crystal	space group	system	theory	remark	result	experimental value
In3GaSe4	P3m1	-2% biaxial strain in the (0001) plane	PET-OMat-S+D3(BJ) (machine-learned potential)	-	V/N 27.4 Å³/atom	-
β-silicon nitride	P6₃/m	+2.25% biaxial strain parallel to (112̄0), zero out-of-plane strain	DFT (PBEsol)	-	static relative permittivity 8.4	unstrained Si3N4 (β, P63/m): static permittivity 9.12 (at 10 GHz)
indium monoselenide (InSe)	-	freestanding sheet, uniaxial strain of +1% parallel to the shortest primitive vector	DFT (PBE)	-	IP 5.48 eV	-
Cr6CoCu	P-6m2	-	MACE-MPA-0 (machine-learned potential)	without LO-TO splitting	top zone-centre optical mode 223 cm⁻¹	-